Simulation summary

AlGa3N4 (P3m1) by PBE0@PBE → theoretical electronic band gap 4.34 eV; vs expt.: Al0.25Ga0.75N (alloy, amorphous): optical gap = 4.1 eV (film, from transmission cutoff near 300 nm, UV-visible transmission)
ordered Hg0.5Zn0.5S (#186), under uniaxial strain of +2.25% in the [1-100] direction by PBE → theoretical direct gap Eg,dir 0.301 eV